{"compound": "MgHf₃O", "space_group": "Cmcm, No. 63", "method": "r²SCAN", "elastic shear modulus [GPa]": 79, "elastic modulus [GPa]": 194}
{"compound": "RaCr₂O₆", "space_group": "Cmcm, No. 63", "method": "r2SCAN+U", "elastic shear modulus [GPa]": 24, "elastic modulus [GPa]": 61}
{"compound": "La₂PbHO", "space_group": "I-4m2, No. 119", "method": "r2SCAN+rVV10", "elastic shear modulus [GPa]": 33, "elastic modulus [GPa]": 86}
{"compound": "rubidium aluminate (RbAlO₂)", "space_group": "Fd-3m, No. 227", "method": "r2SCAN+rVV10", "elastic shear modulus [GPa]": 47, "elastic modulus [GPa]": 122}